Simulation summary

## Cd$_3$MgSSe$_3$(010) [Cm, monoclinic], slab thickness = 6.4 Å
HSE06 results
calculated energy band gap: 2.92 eV

## AlZr$_6$Mg [P4/mmm, tetragonal], Ga$_{\mathrm{Al}}$, 1 in every 4 substituted
PBEsol results
substitutional energy: -0.19 eV

## Co$_3$Ta(0001) [P6$_3$/mmc, hexagonal], slab thickness = 8.2 Å
PBEsol results
net magnetic moment μ: 0.55 μ_B/atom

## BaH$_4$O$_2$Br$_2$(001) [C2/c, monoclinic], slab thickness = 15.2 Å
MACE-MPA-0+D3(BJ) (machine-learned potential) results
specific surface energy: 0.35 J m⁻²

## MnCoCaGe$_2$(100) [I$\bar{4}$m2, tetragonal], slab thickness = 7.9 Å
GAM results
work function φ: 3.65 eV

## Ga$_4$AuPt$_3$Ba$_2$ [P$\bar{4}$m2, tetragonal], Au$_{\mathrm{i}}^{×}$, 30-site supercell
optB86b-vdW results
D(E) averaged from about 0.4 eV below to about 0.4 eV above E$_F$: 0.493 states/eV per atom

## BiCuCa(110) [F$\bar{4}$3m, cubic], slab thickness = 4.7 Å
optB88-vdW results
work function φ: 3.06 eV

## Cr$_2$CaO$_6$ [C2/m, monoclinic], Y$_{\mathrm{Ca}}$, 1 in every 4 substituted
SCAN results
total magnetic moment per cell: 9 μ_B
maximum spin magnetic moment on a single atom: 1.400 μ_B

## VTeSe$_4$, Sb$_{\mathrm{Se}}$ (site 2 of 2) in a sheet, 1 in every 24 substituted
PBEsol results
relative change in area per atom: -0.055 %

## Ti$_2$Hf$_3$Se$_8$Te$_2$, S$_{\mathrm{Se}}$ (site 1 of 8) in a sheet, 1 in every 16 substituted
PBEsol results
substitutional energy: -0.36 eV

## Ru$_2$MoTi$_3$(101) [P4/mmm, tetragonal], slab thickness = 11.6 Å
r2SCAN results
calculated energy band gap: 0.00 eV

## PbKP(11$\bar{2}$0) [P6$_3$mc, hexagonal], slab thickness = 6.2 Å
HISS results
calculated energy band gap: 0.91 eV

## HgLiKF$_6$ [P312, trigonal], He$_{\mathrm{i}}^{×}$, 27-atom supercell, referenced to the pure elements
LDA results
remark: doubtful: it includes the strain energy of another functional's geometry
ΔE$_f$: 0.02 eV

## CaSr$_2$O$_3$(10$\bar{1}$0) [P$\bar{3}$m1, trigonal], slab thickness = 9.2 Å
PBEsol results
ionization potential: 3.13 eV

## ZnCd$_4$S$_5$(100) [Imm2, orthorhombic], slab thickness = 4.0 Å
HSE06 results
calculated energy band gap: 3.23 eV

## RhCu$_2$Se$_4$ [P2/m, monoclinic], N$_{\mathrm{i}}^{×}$, 28-site supercell
PBEsol results
D(E) averaged from about 0.4 eV below to about 0.4 eV above E$_F$: 0.364 states/eV per atom

## Sc$_6$As$_2$S [C2/m, monoclinic]
SevenNet-l3i5 (machine-learned potential) results
VRH shear modulus G: 28.64 GPa
VRH Young's modulus: 76.26 GPa
ν$_H$: 0.331
polycrystalline P-wave velocity: 5.287 km/s
polycrystalline shear wave velocity: 2.657 km/s
Debye temperature (elastic): 323.9 K

## VZrF$_6$ [I4/mmm, tetragonal], Zr$_{\mathrm{V}}^{×}$, 32-atom supercell, referenced to the pure elements
r2SCAN results
remark: doubtful
ΔE$_f$: 1.02 eV

## ZrO$_2$I$_2$ [P$\bar{1}$, triclinic]
rev-vdW-DF2 results
remark: doubtful: it relaxed to a cell whose proportions differ from the given one's by over 8%
volume per atom: 26.4 Å^3/atom

## CuNb$_3$ [P4/nmm, tetragonal], v$_{\mathrm{Nb}}^{×}$ (next to 5 Cu and 4 Nb), 32-atom host supercell, Cu-rich regime
MACE-MPA-0 (machine-learned potential) results
ΔE$_f$: 2.18 eV

## Y$_4$N$_2$STe$_2$ [C2/m, monoclinic], H$_{\mathrm{i}}^{×}$, 27-atom supercell, referenced to the pure elements
r2SCAN+D3(BJ)-ATM results
remark: doubtful: it includes the strain energy of another functional's geometry
ΔE$_f$: 0.30 eV

## Zn$_2$Pt$_7$Sr$_3$ [C2/m, monoclinic], Pt$_{\mathrm{Zn}}^{×}$, 48-atom supercell, referenced to the pure elements
HSE06 results
remark: doubtful: it includes the strain energy of another functional's geometry
ΔE$_f$: 0.84 eV

## In3GaAs4 [P3m1], (11-20) surface, 4.2 Å film
HSE06 results
ionization potential: 5.82 eV

## Al$_6$FeGe$_2$(10$\bar{1}$0) [P$\bar{6}$2m, hexagonal], slab thickness = 17.5 Å
r2SCAN+rVV10 results
D(E) averaged from about 0.2 eV below to about 0.2 eV above E$_F$: 0.241 states/eV per atom

## CrMo$_4$Ta$_3$(110) [P4/mmm, tetragonal], slab thickness = 4.5 Å
HSE06 results
remark: doubtful: it includes the strain energy of another functional's geometry
specific surface energy: 3.04 J m⁻²

## In4Ga4SSe7 [Cm], neutral In vacancy (site 2 of 4), 48-atom cell, from the pure elements
PET-OMat-S+D3(BJ) (machine-learned potential) results
ΔE$_f$: 2.01 eV

## Ga$_2$PAs(010) [P2$_1$/m, monoclinic], slab thickness = 13.7 Å
PBEsol results
calculated smallest direct gap: 0.747 eV
experiment: GaP0.5As0.5 (alloy, F-43m): smallest direct gap 2.04 eV (polycrystal, 1e+17 carriers per cm³, 300 K, electroreflectance)

## Fe$_9$Ge(010) [C2/m, monoclinic], slab thickness = 4.0 Å
PBEsol results
net magnetic moment μ: 2.25 μ_B/atom

## SrClBr [P4/nmm, tetragonal], Br$_{\mathrm{i}}^{×}$, 24-atom supercell, referenced to the pure elements
r2SCAN results
ΔE$_f$: 1.54 eV

## GaInMgO$_4$ [Imma, orthorhombic]
HSE06 results
calculated largest energy gap near the Fermi level: 3.647 eV
calculated energy gap between occupied and unoccupied states: 3.647 eV

## CuYP [I4$_1$md, tetragonal], La$_{\mathrm{Y}}$, 1 in every 10 substituted
PBEsol results
D(E) averaged from about 0.4 eV below to about 0.4 eV above E$_F$: 0.434 states/eV per atom

## AlRh$_2$Mn(110) [Fm$\bar{3}$m, cubic], slab thickness = 4.2 Å
r2SCAN results
remark: doubtful
near-E$_F$ spin polarization: 25.17 %